Calculated properties

formula & case & theory & remark & adsorbate O–O bond length [angstrom] & adsorbate O–H bond length [angstrom] \\
\hline
OOH(ads) on (CH3)3CN-precovered Mo(110) with a (CH3)3CN areal density of 2.9 × 10^14 cm⁻² & 1.75 nm² cell & rev-vdW-DF2 & an adsorbed state may be short-lived; only a state on top of the layer, and a chemisorbed one may have been missed & 1.39 & 0.98 \\